When Sb_Si in sinoite (Si2N2O) (charge 0, spin 1/2, about C1 symmetry, nucleus: Si with 1 O at 1.60 Å and 3 N at 1.69 to 1.75 Å, 3.07 Å from the atom with the most spin) is calculated with PBEsol on HSE06 geometries (remark: the isotropic part lacks core polarization), the Fermi-contact hyperfine coupling a for silicon-29 is 4.95 MHz and the silicon-29 dipolar hyperfine coupling constant (A∥ − A_iso)/2 is -1.44 MHz.
When interstitial Ni in 4H-SiC [P63mc] (4H polytype, charge +1, spin 1/2, about Cs symmetry, nucleus: Si with 4 C at 1.85 to 2.06 Å and 1 Ni at 2.22 Å, 2.22 Å from the atom with the most spin, mean of 2 alike) is calculated with DD-PBE0 on HSE06 geometries (remark: the isotropic part lacks core polarization), the Fermi-contact hyperfine coupling a for silicon-29 is 13.9 MHz and the silicon-29 dipolar hyperfine coupling constant (A∥ − A_iso)/2 is -1.48 MHz.
When H_i in β-Si3N4 (charge 0, spin 1/2, about C3h symmetry, nucleus: Si with 4 N at 1.73 to 1.74 Å, 2.68 Å from the atom with the most spin, mean of 3 alike) is calculated with r2SCAN on HSE06 geometries (remark: this charge is never the stable one; the isotropic part lacks core polarization), the Fermi-contact hyperfine coupling a for silicon-29 is -3.00 MHz and the silicon-29 dipolar hyperfine coupling constant (A∥ − A_iso)/2 is -0.49 MHz.
When Mo_Si in diamond cubic Si (charge 0, spin 1, about Td symmetry, nucleus: Si with 3 Si at 2.35 Å and 1 Mo at 2.45 Å, 2.45 Å from the atom with the most spin, mean of 4 alike) is calculated with PBEsol on HSE06 geometries (remark: the isotropic part lacks core polarization), the Fermi-contact hyperfine coupling a for silicon-29 is 25.6 MHz and the silicon-29 dipolar hyperfine coupling constant (A∥ − A_iso)/2 is 0.90 MHz.